Computed values

formula; method; remark; log10 of an upper bound on the high-pressure rate constant in s⁻¹ at 200 °C; log10 of an upper bound on the high-pressure rate constant in s⁻¹ at 300 °C; log10 of an upper bound on the high-pressure rate constant in s⁻¹ at 400 °C
the gas-phase reaction [GaMeCl2]2 → 2 GaMeCl2; a collision-limit estimate on PBE0-D3(BJ); not checked against measurements; 8.0; 9.9; 11.3